formula, space group, system, theory, remark, result
Al6P5N, "P31m, trigonal", -, mBJ, -, calculated band-gap energy 2.29 eV
trigonal NbLiO3(11-20) surface, -, 5.2 Å slab, PBE, -, mean nearest-neighbour distance 1.878 Å; separation of the film's two opposite outermost atomic planes 4.407 Å; minimum distance between any two atoms 1.781 Å
GeCO4, "Cc, monoclinic", -, mBJ, -, calculated band-gap energy 5.81 eV
Sn3Ag5Pd2Co2, "P3m1, trigonal", -, MACE-MPA-0 (machine-learned potential), doubtful: the cell and its end members may not have kept one structure, formation energy referenced to the P3m1 phases of Co4Ag5Sn3 and Pd4Ag5Sn3 6.112 meV per atom
CdSm, "Pm-3m, cubic", -, SevenNet-l3i5 (machine-learned potential), -, enthalpy of formation -0.34 eV atom⁻¹
AlCuSSe, "Cc, monoclinic", -, PBE, -, average bond length from Cu to its 4 closest atoms 2.386 Å
ZrHfSrBaO6(1 0 0) surface, "I-4, tetragonal", 5.9 Å slab, PBE, -, mean nearest-neighbour distance 2.112 Å; separation of the film's two opposite outermost atomic planes 4.806 Å; minimum distance between any two atoms 1.927 Å
VHfGe, "I4/mmm, tetragonal", -, LDA, -, density of electronic states g(E) within roughly 0.2 eV on either side of the Fermi level 0.521 states/eV per atom